compound, space group, system, functional, remark, surface formation energy [J m-2], experiment
TiMoN2, P63/mmc, "(11-20) surface, 5.7 Å film", PBE, -, 2.18, -
gallium aluminum phosphide GaAlP2, R3m, "(11-20) facet, thickness t = 5.8 Å", PET-MAD-S 1.6 (machine-learned potential), -, 1.00, -
Rh-Pt-Al compound RhPtAl2, P4/mmm, "(110) facet, thickness t = 8.8 Å", PET-OMAD-S (machine-learned potential), -, 1.29, -
orthorhombic IrSi, -, "(100) facet, thickness t = 11.1 Å", LDA, doubtful: it includes the strain energy of another functional's geometry, 3.13, -
Al-Ag compound Al3Ag, Pm-3m, "(111) facet, thickness t = 9.3 Å", EAM (force field), -, 0.95, -
L12 TiPt3, Pm-3m, "(111) surface, 6.8 Å film", MEAM (force field), -, 2.23, -
α-quartz SiO2, P3221, "(0001) surface, 7.4 Å film", PBE+D3(BJ), doubtful: it includes the strain energy of another functional's geometry, 2.34, "SiO2 (quartz, P3121): mean surface energy 0.78 J/m² (powder)"
thortveitite-type As2Mg2O7, -, "(110) facet, thickness t = 5.1 Å", PBE, doubtful: it includes the strain energy of another functional's geometry, 0.49, -
rock-salt NbC, Fm-3m, "(110) surface, 11.0 Å film", r²SCAN, -, 3.19, NbC (Fm-3m): mean surface energy 2.35 J/m²
Ru2B3, P63/mmc, "(10-10) surface, 7.5 Å film", r2SCAN+D3(BJ)-ATM, -, 2.92, -
zirconium platinum silicide ZrPtSi, Pnma, "(010) facet, thickness t = 5.9 Å", PBEsol, doubtful: it includes the strain energy of another functional's geometry, 2.50, -
CuPt-ordered AsIn2Sb, -, "(11-20) facet, thickness t = 8.9 Å", PBEsol, -, 0.44, -
BiCdClS2, Pnma, "(001) facet, thickness t = 6.3 Å", PBEsol, -, 0.50, -
MoSi2-type FeAl2, I4/mmm, "(100) surface, 4.5 Å film", r2SCAN+rVV10, doubtful: it includes the strain energy of another functional's geometry, 3.06, -
cadmium mercury zinc telluride CdHgZnTe3, Imm2, "(010) facet, thickness t = 11.4 Å", MACE-MPA-0 (machine-learned potential), -, 0.14, -
AlAs2Ga2Sb, Imm2, "(010) facet, thickness t = 8.3 Å", SevenNet-0 (machine-learned potential), -, 0.47, -